LAK on r2SCAN geometries predicts that an O atom (bonded to 1 In, 1 Ga and 1 Zn at 1.82 to 2.05 Å) in amorphous InGaZnO4 (defect-free, quenched sample 5) (remark: such values missed their lab check; a learned potential made the glass) has a ¹⁷O quadrupolar coupling constant C_Q of 4.39 MHz.